Simulation summary

Task: estimate the r2SCAN+U+rVV10 result for Co2Bi2O5 (space group Pc).
Answer: largest local moment 2.49 μB, volume magnetization μ_0M 0.00 T and E(lowest non-FM order) − E(FM) -31 meV per magnetic atom